FePtNi10 [C2/m] by EAM (force field) → frequency of the lowest Γ-point optical mode (negative values denote imaginary frequencies) 86.20 cm^-1
Ti2FeIr2PdAl2 [#115], biaxial ε∥ = -1%, (001) plane by HSE12s (remark: doubtful) → atomic volume 14 A^3/atom
K2NiCl4 [#123], fixed K2PtCl4 cell by PBEsol → theoretical direct gap Eg,dir 0.659 eV
BaZnMgTe3 [#63] by PET-MAD-S 1.6 (machine-learned potential) (remark: without LO-TO splitting) → highest-frequency Γ mode without LO–TO splitting 288 cm^-1
CdInPSe [#160] by r2SCAN+D3(BJ)-ATM → atomic volume 27 A^3/atom
Ti2N2O [#36] by PBEsol (remark: doubtful) → harmonic average of the effective mass of holes over crystal directions 1.931 m_0
ScCuOS [#129] by r2SCAN → ΔHf -2.1 eV atom⁻¹
TiPtSSe3 [Pm], +1.5% biaxial strain in the (100) plane by r2SCAN+D3(BJ) (remark: without LO-TO splitting) → highest-frequency Γ mode without LO–TO splitting 411 cm^-1
ordered MgS0.5Te0.5 [#160], biaxial ε∥ = +1.5%, (0001) plane by TASK → theoretical direct gap Eg,dir 3.741 eV
Mg2CaBN3 [#194], biaxial ε∥ = -1.5%, (0001) plane by MACE-MPA-0 (machine-learned potential) → strain energy per atom 4.182 meV atom⁻¹, average in-plane stress (tensile positive) -3.179 GPa
ScTiIr2 [#65] by r2SCAN → atomic volume 16 A^3/atom
Rb2PdTeSe [#44] by r2SCAN (remark: doubtful) → harmonic average of the effective mass of holes over crystal directions 1.147 m_0
MoNiAs [#189] by r2SCAN → unit-cell edge length a 5.977 angstrom, cell length c 3.887 angstrom, ρ_calc 9.512 g/cm³, average nearest-neighbor distance ⟨dNN⟩ 2.382 angstrom
Na3AsS4 [I-43m] by r2SCAN+D4 → ΔHf -1.0 eV atom⁻¹
V2Se3 [#167] by PBEsol+DMFT (remark: not the ground state) → theoretical E_gap 0.0 eV
RbPdO6Br [#149] by r2SCAN+D3(BJ)-ATM → ΔHf -0.4 eV atom⁻¹
ordered Sr0.25Ca0.75S [#123] by revTPSS (remark: doubtful: it includes the strain energy of another functional's geometry) → ΔHf -2.3 eV atom⁻¹
LaAgZn2Al [#44] by PBEsol (remark: without LO-TO splitting) → highest-frequency Γ mode without LO–TO splitting 255 cm^-1
InGaTlSb3 [#9] by PBEsol (remark: without LO-TO splitting) → highest-frequency Γ mode without LO–TO splitting 202 cm^-1
Cu3Au-type VPt3 by LDA (remark: without LO-TO splitting) → highest-frequency Γ mode without LO–TO splitting 189 cm^-1
SnTi2S2Se4 [C2] by r2SCAN+D3(BJ) → ΔHf -1.0 eV atom⁻¹
Pt2Mo-type VNi2, biaxial ε∥ = -1.6%, (010) plane by r2SCAN → frequency of the lowest Γ-point optical mode (negative values denote imaginary frequencies) 182.6 cm^-1
ordered Cd0.8Hg0.2S0.2Se0.8 [#160], biaxial ε∥ = -0.8%, (0001) plane by Stillinger-Weber (force field) → strain energy per atom 1.237 meV atom⁻¹, average in-plane stress (tensile positive) -0.920 GPa
Zr2MoAu [#225], biaxial ε∥ = +3%, (001) plane by HISS → frequency of the lowest Γ-point optical mode (negative values denote imaginary frequencies) 118.8 cm^-1